Computed values

DFT-HSE06 gives the Ga_As–Se_As pair in GaAs a total magnetisation (charge state 0) of 1 μB and a total magnetisation (charge state -1) of 0 μB.
r²SCAN with HSE06 band edges predicts that the point defect N_O in Ga2SrO4 (#14) (4e position (0.15, 0.24, 0.08), grown under conditions most conducive to this defect) has an E_f(q = +2, EF = E_VBM) of -0.37 eV.
r²SCAN + SOC gives Mn2CoGaC (P4/mmm) a magnetocrystalline anisotropy constant of -0.47 MJ/m³ and a magnetic anisotropy ΔE of -0.058 meV per magnetic atom.
DFT-r2SCAN predicts that GaNb3P6O24 (#146) (absolute temperature 300 K) has a lattice thermal conductivity along the a axis within a single 100 nm grain of 1.7 W/m·K, a single-grain lattice thermal conductivity κl (b axis, 100 nm grain) of 1.7 W/m·K and a κL along c in a single 100 nm grain of 1.5 W/m·K.
r²SCAN + SOC gives electron transport in Ca3B4H12O3 (#36) a 300 K Seebeck coefficient when doped to 1e+21 carriers per cubic centimeter of -31 uV/K.
vdW-DF2 gives body-centered cubic K a longitudinal wave velocity vl of 2.43 km s⁻¹, a shear-wave speed of 1.12 km s⁻¹ and a θD of 83.8 K. Experiment gives it a longitudinal speed of sound of 2.23 km/s (298 K), a transverse speed of sound of 1.12 km/s (cubic, 0 K) and a Debye temperature of 100 K (bcc, 298 K).
r²SCAN+rVV10 predicts that Ni2TaTe3 (#11) has a first (lowest) plasmon energy of 17.77 eV and a width of the hyperbolic region of 0.04 eV.
r²SCAN with HSE06 band edges predicts that the point defect W_Zn in double perovskite WZnSr2O6 (#14) (remark: further charges may be stable; The perfect crystal gains by a distortion that a defect or a carrier set off in another calculation, so it is probably unstable at 0 K, and these numbers are for the undistorted form) has a (+1/0) thermodynamic transition level above the valence band edge of 4.08 eV, a (+1/0) thermodynamic transition level below the conduction band edge of 0.51 eV, a (0/−1) thermodynamic transition level above the valence band edge of 4.14 eV, a (0/−1) thermodynamic transition level below the conduction band edge of 0.44 eV, a (−1/−2) thermodynamic transition level above the valence band edge of 4.20 eV and a (−1/−2) thermodynamic transition level below the conduction band edge of 0.39 eV.
DFT-HSE06 gives the As_C–P_C pair in C (#227) a total magnetisation (charge state +2) of 0 μB.
HSE06 + SOC predicts that Cd2HgO3 (#44) has an intrinsic Seebeck coefficient at 300 K of -399 uV/K, an intrinsic Seebeck coefficient at 600 K of -191 uV/K and an intrinsic Seebeck coefficient at 900 K of -133 uV/K.
r²SCAN with HSE06 band edges predicts that a Sr/ZnTe (001) Schottky contact (remark: this method failed a lab check: a barrier's change between two contacts on one III–V crystal; this method failed a lab check: a barrier's change between two nitrides or other such compounds on Si or Ge) has an electron barrier height of -0.03 eV and a hole barrier height of 1.99 eV.
DFT-r2SCAN predicts that Y4C2Sb (#63) has a V/N of 21.7 Å³/atom.
r²SCAN + SOC predicts that FeCr4Ta5 (#123) has a magnetocrystalline anisotropy constant of -0.24 MJ/m³ and a magnetic anisotropy ΔE of -0.045 meV per magnetic atom.
DFT-r2SCAN predicts that AuNiV2 (#123) has a min E(other magnetic orders) − min E(altermagnetic orders) of 18 meV per magnetic atom.
DFT-r2SCAN predicts that Al2Y3Si2 (#71) has a ρλ along the worst axis of 95.5 ×10⁻¹⁶ Ω m².
DFT-r2SCAN gives Zn3Sc2La3 (#71) a Vzz at the Sc nucleus of -1.10 ×10²¹ V/m², an asymmetry parameter of the electric field gradient at Sc of 0.19, a magnitude of the Sc quadrupole coupling constant of 5.84 MHz and a highest pure quadrupole resonance frequency of scandium of 1.25 MHz.
r²SCAN with HSE06 band edges gives the point defect Zr_La in MoLa2O6 (#142) (defect formation energy minimized over growth conditions) (remark: further charges may be stable) a formation energy with the Fermi level at midgap of 0.02 eV.
DFT-r2SCAN predicts that Sc2IrGa (P4/mmm) has a Vzz at the Ir nucleus of -5.18 ×10²¹ V/m² and an asymmetry parameter of the electric field gradient at Ir of 0.00.
DFT-r2SCAN predicts that Sn3PtLa3 (#12) has a Vzz at the Pt nucleus of 13.6 ×10²¹ V/m² and an asymmetry parameter of the electric field gradient at Pt of 0.45.
r²SCAN+rVV10 with HSE06 band edges gives P4/nbm BaAl2Te4(100) on I4/mmm Bi2O2Se(112) a conduction-band offset (BaAl2Te4 minus Bi2O2Se) of 0.99 eV.
DD-RSH-CAM predicts that the point defect Se_Si in Si (remark: further charges may be stable) has a zero-phonon transition energy for electron capture by the q = +2 defect of 0.65 eV, a structural relaxation energy after a defect of charge +2 captures an electron of 0.08 eV, an average phonon energy for electron capture in charge state +2 of 42 meV, a luminescence band maximum for radiative capture of an electron by the defect with charge +2 of 0.57 eV and a FWHM at 300 K of the luminescence from electron capture by a centre of charge +2 of 0.16 eV.
r²SCAN with HSE06 band edges gives the point defect O_i in ZrHfO4 (#4) (defect formation energy minimized over growth conditions) an E_f(q = +2, EF = E_VBM) of 0.98 eV and an E_f(q = -1, EF = E_VBM) of 5.22 eV.
DFT-HSE06 predicts that vacancy-assisted diffusion of substitutional sulfur on nitrogen sites in orthorhombic Si2N2O (#36) (q=+2) (remark: r2SCAN's barrier changed by -0.34 eV from the smaller supercell to the larger, so it may not be converged in the cell's size; Of the many placings with an O atom on a site of N, only 15 close ones were among the starts) has a ΔEm ([0 0 1] direction) of 5.36 eV and a highest saddle-point energy for solute jumps of 4.75 eV.
DFT-r2SCAN gives the neutral point defect V_Nb in Ru4Nb5Si4 (#87) (2a site (0, 0, 0), Nb-rich conditions) a formation energy before geometry optimization of 3.87 eV.
DFT-r2SCAN gives Ga3AuLa2 (#25) a Vzz at the Au nucleus of 42.0 ×10²¹ V/m², an asymmetry parameter of the electric field gradient at Au of 0.29, a magnitude of the Au quadrupole coupling constant of 556 MHz and a highest pure quadrupole resonance frequency of gold of 282 MHz.
DFT-r2SCAN predicts that CaLa2TiO6 (P21/c) has an electron polaron mass of 6.1 m_e.
r²SCAN+rVV10 gives Ba4As (#8) a Vzz at the As nucleus of -4.50 ×10²¹ V/m², an asymmetry parameter of the electric field gradient at As of 0.67, a magnitude of the As quadrupole coupling constant of 33.9 MHz and a highest pure quadrupole resonance frequency of arsenic of 18.2 MHz.
DFT-r2SCAN gives Fe2TiO5 (Cmc21) a slowest magnon speed of 5.6 km s⁻¹.
r²SCAN + SOC predicts that TaNiIrAl (I-4m2) has an orbital magnetic moment of tantalum with spins along c of 0.000 μB, an orbital magnetic moment of iridium with spins along c of 0.033 μB and an orbital magnetic moment of iridium with spins along the a axis of 0.007 μB.
DFT-r2SCAN predicts that Cu3IrCa2Ge4 (#115) has a universal anisotropy factor AU of 0.17.
r²SCAN+rVV10 with HSE06 band edges predicts that Pnma Sr3GeO(010) on F-43m SiC(100) has a valence-band offset (Sr3GeO minus SiC) of 1.36 eV and a conduction-band offset (Sr3GeO minus SiC) of -0.21 eV.
DFT-r2SCAN gives Ge3N4 (#220) (absolute temperature 300 K) a κph of 83 W/m·K, a lattice thermal conductivity at a grain size of 100 nm of 31 W/m·K and a lattice thermal diffusivity of 34 mm²/s.